r2SCAN+rVV10 predicts that Li3TaSeS3 (R3m) has an effective mass of holes in the a–b plane of 2.3 m₀ and a c-axis hole mass mh,c of 2.9 m₀.